{"formula": "Mg4IrAgSn2", "sg": "No. 187", "xc": "GGA-PBEsol", "remark": "without LO-TO splitting", "highest-frequency Γ mode without LO–TO splitting [cm-1]": 298}
{"formula": "Au2Cu3", "sg": "No. 139", "case": "pressurized to 6 GPa", "xc": "r²SCAN", "remark": "without LO-TO splitting", "highest-frequency Γ mode without LO–TO splitting [cm-1]": 221}
{"formula": "SnPb3STe3", "sg": "Pmm2", "xc": "r²SCAN", "remark": "without LO-TO splitting", "highest-frequency Γ mode without LO–TO splitting [cm-1]": 212}
{"formula": "CuGa3As2Te2", "sg": "No. 115", "xc": "HSE", "remark": "without LO-TO splitting", "highest-frequency Γ mode without LO–TO splitting [cm-1]": 262}
{"formula": "Ca2IrPtN2", "sg": "No. 47", "xc": "GGA-PBEsol", "remark": "without LO-TO splitting", "highest-frequency Γ mode without LO–TO splitting [cm-1]": 924}
{"formula": "ordered In0.4Ga0.4Al0.2As", "sg": "No. 119", "case": "+1.6% biaxial strain parallel to (001), zero out-of-plane strain", "xc": "HSE", "remark": "without LO-TO splitting", "highest-frequency Γ mode without LO–TO splitting [cm-1]": 357}
{"formula": "Sn5GeSi3C", "sg": "No. 8", "case": "under biaxial strain of -4.5% in the (001) plane", "xc": "r²SCAN", "remark": "without LO-TO splitting", "highest-frequency Γ mode without LO–TO splitting [cm-1]": 571}
{"formula": "In3AlAs4", "sg": "I-42m", "xc": "GGA-PBEsol", "remark": "without LO-TO splitting", "highest-frequency Γ mode without LO–TO splitting [cm-1]": 338}
{"formula": "Ti2WNi", "sg": "No. 123", "xc": "EAM (force field)", "remark": "doubtful: it relaxed to a cell whose proportions differ from the given one's by over 8%; without LO-TO splitting", "highest-frequency Γ mode without LO–TO splitting [cm-1]": 260}
{"formula": "B2 RhAl", "sg": "Pm-3m", "xc": "GGA-PBEsol", "remark": "without LO-TO splitting", "highest-frequency Γ mode without LO–TO splitting [cm-1]": 290}
{"formula": "hexagonal HfB2", "case": "uniaxially strained by +2% along [1-100], zero transverse strain", "xc": "r²SCAN", "remark": "without LO-TO splitting", "highest-frequency Γ mode without LO–TO splitting [cm-1]": 804}
{"formula": "Zr2SSeTe2", "sg": "P3m1", "case": "+1% uniaxial strain along [11-20]", "xc": "r2SCAN+D3(BJ)", "remark": "without LO-TO splitting", "highest-frequency Γ mode without LO–TO splitting [cm-1]": 288}